When an O atom (in Cl3H3HfO4Ta; bonded to H and Ta; donating an H bond to O) of the adsorbed product of the step Ta-O-H* + HfCl4 → Ta-O-HfCl3* + HCl (earlier: TaCl5 binds at O-H and loses Cl as HCl, then H2O replaces the grafted group's Cl with OH, releasing HCl (four times)) on α-cristobalite SiO₂ (101) with silanol number α_OH = 4.9 nm⁻² (single silanols) (coverage 0.61 per nm²) is calculated with PBEsol ΔSCF on r2SCAN+rVV10 geometries (remark: its lab check passed, but had no case like this; the product may have lower forms), the O 1s BE (vs. E_vac of the adsorbate-free surface, one-point calibration to experiment) is 537.48 eV and the binding energy offset of the oxygen 1s photoemission peak from the substrate's own peak is -0.46 eV.